DFT results

HSE06 (relaxed in HSE06) gives interstitial hydrogen in amorphous indium gallium zinc oxide (In:Ga:Zn = 4:1:1) (remark: a learned potential made the glass; not checked against measurements; the RPA puts such levels lower in energy; some of its traps are shallow in r2SCAN, and may ionise in a larger cell) a std. dev. of ε(+1/-1) across sites, each charge state taken after any hop to lower energy of 0.22 eV.
HSE06 on r2SCAN geometries predicts that a Ga atom (bonded to 5 O; 2.77 Å from the defect) at interstitial H (charge +1; as a hydroxyl; nearest metals Ga at 2.5 Å, Ga at 2.6 Å, In at 2.8 Å, Ga at 2.8 Å and In at 2.9 Å) in amorphous In-Ga oxide (In:Ga = 1:5) (remark: such values missed their lab check; a learned potential made the glass) has a C_Q (e²qQ/h) of ⁷¹Ga of 14.4 MHz.
r2SCAN+rVV10 gives a freestanding (100)-oriented cubic fluorite CeO₂ (Fm-3m) film 6 cation layers thick (ε_∥ = -2% (biaxial), no surface passivation) (remark: not checked against measurements) an average metal–oxygen bond distance for surface O bonded to 2 cations of 2.15 Å, a mean net Bader charge of surface O coordinated to 2 metal atoms of -1.12 e, an average metal–oxygen bond distance for surface O bonded to 4 cations of 2.34 Å and a mean net Bader charge of surface O coordinated to 4 metal atoms of -1.22 e.
r2SCAN meta-GGA predicts that Pt replacing Si (PtSi) in 3C-SiC [F4̄3m] (net charge: +1, unpaired electrons: 1) (remark: rough, as its electronic state depends on the k-points) has an off-center displacement of Pt of 0.02 Å.